C₄Si₃V (#160), on the lattice of NbSi3C4; GGA-PBEsol; electronic density of states near the Fermi level (within about 0.2 eV): 0.269 states/eV per atom; spin polarization ratio near the Fermi energy: 3.17 %; highest spin magnetic moment among all atomic sites: 0.663 Bohr magnetons
NTi₆Y₂ (#164), at 4.5 GPa; r²SCAN; volume change: -4.926 %
Ba2LaIrO6 (C2/m), -0.5% biaxial strain in the (001) plane; HSE; magnetization M: 0.20 Bohr magnetons per atom
NbSe (#194); GGA-PBEsol; average volume per atom: 17.3 Å^3/atom
S₂SeSn₅Te₂ (#166), at 4 GPa; r²SCAN; average volume per atom: 26.1 Å^3/atom
CCl₃F₃Ge (#12), +2% uniaxial strain along [100]; r2SCAN+rVV10+SOC; average volume per atom: 21.2 Å^3/atom
AgCo₈Ni (#156); EAM (force field); single-crystal elastic constant C44: 52.84 GPa; Poisson's ratio (Voigt–Reuss–Hill average): 0.345; longitudinal acoustic velocity (polycrystalline average): 5.181 km/s; isotropic aggregate VS: 2.518 km/s; elastic-constant Debye temperature TD: 370.1 K
GeNi₂ (#129), +1% biaxial strain in the (001) plane; GGA-PBEsol; average volume per atom: 12.1 Å^3/atom